DFT results

When Sc₆Ge₂PS₃ [C2/m] is calculated with r²SCAN, the formation enthalpy is -1.7 eV atom⁻¹.
We ran r²SCAN on Mn2RuRh9 [P4/mmm] and found that its formation enthalpy is -0.1 eV atom⁻¹.
We ran r²SCAN on CuBa₂NaH₆ [Fm-3m] and found that its formation enthalpy is -0.4 eV atom⁻¹.
We ran r²SCAN on Co₄MnHf₅ [P4/mmm] and found that its formation enthalpy is -0.3 eV atom⁻¹.
When Fe₆LuGe₆ [P6/mmm] is calculated with r²SCAN, the formation enthalpy is -0.2 eV atom⁻¹.
When La3ZnSn2 [Pnma] is calculated with r²SCAN, the formation enthalpy is -0.8 eV atom⁻¹.
We ran r²SCAN on Au₃Cu₈ [C2/m] and found that its formation enthalpy is 0.0 eV atom⁻¹.
We ran r²SCAN+rVV10 on FrGeCl₃ [R3m] and found that its formation enthalpy is -1.6 eV atom⁻¹.
When BiPd₆Sb₂ [P-62m] is calculated with r²SCAN, the formation enthalpy is -0.3 eV atom⁻¹.
When Ba5PbP2 [I4/mcm] is calculated with r²SCAN+rVV10, the formation enthalpy is -1.1 eV atom⁻¹.
We ran r²SCAN on Ru₆VSi₅ [Cmmm] and found that its formation enthalpy is -0.6 eV atom⁻¹.
When V₁₆FeO₄₁ [Pmm2] is calculated with r²SCAN+U+rVV10, the formation enthalpy is -2.2 eV atom⁻¹.